formula, space group, case, method, nearest-neighbor N-Zn distance (charge state 0) [Å], "distance of the N atom from the lattice site, charge 0 [Å]"
MgZnSe2, P-4m2, "substitutional N on the Se site, an ordered alloy", r2SCAN+rVV10, 1.98, 0.03